DFT results

optB88-vdW run on hexagonal CuPdLa₂Ge₂ (P-6m2), (11-20) surface plane, 6.4 Å film finished: average DOS within approximately ±0.2 eV of the Fermi level = 0.793 states/eV per atom
PBEsol+U run on monoclinic Cu₃CaSi₂Ge₂O₁₂ (C2/m) finished: largest local spin magnetic moment μ_spin = 0.690 μB
rVV10 run on Bi3SbS3Te3 (Cm), I substituting for S (next to 3 Bi), 1 in 9 finished: substitution energy = 0.0 eV
HSE06+D3(BJ) run on BrCl (Cmcm) finished: computed maximum gap around the Fermi energy = 3.036 eV, computed energy gap between occupied and unoccupied states = 3.036 eV
HSE06 run on VMo6 (R-3m), (10-11) surface, 11.2 Å film finished: WF = 3.9 eV
optB88-vdW run on tetragonal Pt₃ZrCa₂Ge₄ (P-4m2), neutral platinum vacancy (VPt) (5-fold site), 30-atom cell finished: average DOS within approximately ±0.4 eV of the Fermi level = 0.460 states/eV per atom
HSE06 run on tetragonal GaPd₆Zr (P4/mmm) finished: average DOS within approximately ±0.4 eV of the Fermi level = 0.223 states/eV per atom
r2SCAN run on trigonal Bi₄Pt₃Te₂ (P31m), (10-10) surface plane, 12.2 Å film finished: average distance from each atom to its closest neighbor = 2.683 Å, slab thickness d between the centres of the outermost atoms = 10.85 Å, shortest interatomic distance d_min = 2.621 Å
PBEsol run on Mo2GeSi3 (P4mm), (110) surface, 6.8 Å film finished: average DOS within approximately ±0.2 eV of the Fermi level = 0.727 states/eV per atom
vdW-DF-C09 run on orthorhombic Zn₃PtBa (Cmc2₁), (010) surface plane, 6.0 Å film finished: WF = 1.5 eV
r2SCAN run on rhombohedral SnSr₄O₆ (R-3c), substitutional gallium on the tin site (GaSn), 1 in 4 finished: computed maximum gap around the Fermi energy = 3.629 eV, computed energy gap between occupied and unoccupied states = 0.026 eV
PBEsol run on cubic RhNaF₆ (Fm-3m), substitutional oxygen on the fluorine site (OF), 4.17% O finished: spin polarisation near the Fermi level = -67.53 %, net μ_spin per cell = 8.981 μB, largest local spin magnetic moment μ_spin = 1.098 μB
rVV10 run on monoclinic ordered WS₁.₅Te₀.₅ (C2/m), sheet, 2 layers finished: valence band maximum below the vacuum level = 4.4 eV
r2SCAN run on orthorhombic MoCS (Cmc2₁), substitutional chlorine on the sulfur site (ClS), 1 in 12 (remark: doubtful: it includes the strain energy of another functional's geometry) finished: substitution energy = 2.3 eV
HSE06 run on orthorhombic NbAgRb₂S₄ (Fddd) (remark: doubtful: it includes the strain energy of another functional's geometry) finished: formation energy = -1.1 eV per atom
HISS run on tetragonal Zn₄RhZr₅ (P4/mmm), (110) surface plane, 9.4 Å film (remark: doubtful: it includes the strain energy of another functional's geometry) finished: surface energy γ = 1.9 J m-2